Al2O3 (amorphous, 7.2 surface OH per nm²), surface O atom (bonded to 3 Al; 3.0 Å below the adsorbate-free surface's top heavy atom) beside reacted HI (split into I (with no bond to the surface) and H (on O)), coverage 0.90 per nm²
functional: r²SCAN on r²SCAN+rVV10 geometries
remark: one small patch, and a learned potential made the glass; the surface is metastable, as it has a lower form; other products may be lower
ground-state Bader charge of O: -1.66 e
q_Bader(O) with the core hole (hole charge included): -0.93 e

α-cristobalite SiO2 (101) with silanol number α_OH = 4.9 nm⁻² (single silanols), O atom (in C4H12NO3Si; bonded to H and O; donating an H bond to O) of the adsorbed product of the step O-SiMe2(NMe2)* + O3 → O-SiMe(NMe2)(CH2-OOOH)* (earlier: SiMe2(NMe2)2 binds at O-H and loses NMe2 as HNMe2), coverage 0.61 per nm²
functional: r²SCAN on r²SCAN+rVV10 geometries
remark: the product may have lower forms; less sure, as electrons probably drifted into a level that the hole pulls down
q_Bader(O) with the core hole (hole charge included): -0.39 e
extra electrons in the adsorbate's Bader volumes with the core hole relative to the ground state (overestimate of charge transfer): 0.08

HfO2 (amorphous, 6.7 surface OH per nm²), surface O atom (bonded to H and Hf, and to C of the adsorbate; donating an H bond to O; 0.4 Å below the adsorbate-free surface's top heavy atom) beside intact adsorbed butanal, coverage 0.84 per nm²
functional: r²SCAN on r²SCAN+rVV10 geometries
remark: one small patch, and a learned potential made the glass; a bond of the surface opens
ground-state Bader charge of O: -1.25 e
q_Bader(O) with the core hole (hole charge included): -0.77 e